NaBa2Pt3 in R-3m, No. 166 | rev-vdW-DF2 | formation enthalpy: -0.59 eV/atom
elpasolite Rb2NaYbF6 | r²SCAN | formation enthalpy: -3.47 eV/atom
AcAgO2 in R-3m, No. 166 | r2SCANh | formation enthalpy: -2.33 eV/atom
Na6VBr8 in Fm-3m | r2SCAN+U+rVV10 | formation enthalpy: -1.67 eV/atom
Be3H4ClF in P1, No. 1 | HSE06 | formation enthalpy: -0.84 eV/atom
ThSe2 in Pnma | PBE | formation enthalpy: -1.74 eV/atom
Mn3C in Pnma | r²SCAN | formation enthalpy: 0.02 eV/atom; vs expt.: formation enthalpy = -15.048 kJ/mol (298 K)
Mn4AsCl5 in Cmmm, No. 65 | r2SCAN+U | formation enthalpy: -1.23 eV/atom
ordered Hg0.25Cd0.75Bi in P2_1, No. 4 | r²SCAN | formation enthalpy: 0.04 eV/atom
PbTiF6 in R-3, no spin | r²SCAN | formation enthalpy: -3.29 eV/atom
Rh2PtAl4 in P4/mmm, No. 123 | PBE | formation enthalpy: -0.92 eV/atom
K2Te (dipotassium telluride) in P6_3/mmc, No. 194 | r²SCAN | formation enthalpy: -1.19 eV/atom
La2AuN2F in P2/m | r²SCAN | formation enthalpy: -1.41 eV/atom
VPO4 (vanadium(III) orthophosphate) in Pmn2_1, No. 31 | r2SCAN+rVV10 | formation enthalpy: -2.53 eV/atom
Ti2SnB in R-3m, No. 166 | r²SCAN | formation enthalpy: -0.51 eV/atom
LaCeIr4 in F-43m, No. 216 | r²SCAN | formation enthalpy: -0.79 eV/atom